First-principles data

Q: What does r2SCAN give for a Ga atom (neighbours O at 1.83, 1.84 and 1.89 Å; nearest metal Zn at 2.99 Å; 1.81 Å from the defect) with the most spin in its sphere at an O vacancy (charge +1; the missing O was bonded to 1 In, 2 Ga and 1 Zn; nearest metals Ga at 1.8 Å, Ga at 1.9 Å, In at 2.7 Å, Zn at 2.9 Å and Zn at 3.7 Å) in a-InGaZnO4 (low density, 5.24 g/cc) (remark: not checked against measurements; a learned potential made the glass; this method's Ga and In couplings were 30 to 70% too small in two measured radicals; the isotropic part lacks core polarization; this form is never the stable one in HSE06)?
A: The isotropic ⁶⁹Ga hyperfine coupling is 1804 MHz, the principal ⁶⁹Ga hyperfine value (smallest in size) is 1737 MHz, the principal ⁶⁹Ga hyperfine value (middle in size) is 1738 MHz and the principal ⁶⁹Ga hyperfine value (largest in size) is 1937 MHz.

Q: What does HSE06 on r2SCAN geometries give for a Ga atom (neighbours O at 1.78, 1.82 and 1.84 Å; nearest metal Ga at 2.62 Å; 5.09 Å from the defect) at an O vacancy (charge +1; the missing O was bonded to 1 Ga and 3 Zn; nearest metals Zn at 2.1 Å, Zn at 2.2 Å, Zn at 2.5 Å, Ga at 2.5 Å and Ga at 3.1 Å) in amorphous phase of In-Ga-Zn-O with 1:3:6 cation stoichiometry (remark: not checked against measurements; a learned potential made the glass; this method's Ga and In couplings were 30 to 70% too small in two measured radicals; the isotropic part lacks core polarization; this form is never the stable one in HSE06)?
A: The isotropic ⁶⁹Ga hyperfine coupling is 699 MHz, the principal ⁶⁹Ga hyperfine value (smallest in size) is 631 MHz, the principal ⁶⁹Ga hyperfine value (middle in size) is 635 MHz and the principal ⁶⁹Ga hyperfine value (largest in size) is 831 MHz.